Simulation summary

Within mBJ, KCuH2 (space group I-42d) is found to have a hole mass (harmonic mean over directions) of 0.999 m_e.

Ag4SnSb (space group P4/mmm) (+0.5% biaxial strain in the (110) plane) was studied in PET-MAD-S 1.6 (machine-learned potential), where its lowest optical phonon at the zone centre (negative if imaginary) equals 41.43 cm⁻¹.

Ti2ZnSn (space group P4/mmm) was studied in r2SCAN+rVV10, where its density of states within about 0.2 eV of the Fermi level equals 0.672 states/eV per atom and its mean Fermi velocity equals 4.013 10⁵ m/s.

BaAg2Al3 (space group P6/mmm, no. 191) was studied in DFT (r2SCAN), where its computed band gap equals 0.00 eV.